Calculated properties

Task: estimate the DFT (PBEsol) result for GaAs.
Answer: bulk modulus K 69 GPa
Measurements on it find a bulk modulus of 75.5 GPa.